Calculated properties

ScCoTiSi2 (C2/m), (010) face, d_slab = 3.9 Å
functional: HSE03
N(E) within ~0.2 eV of EF: 0.624 states/eV per atom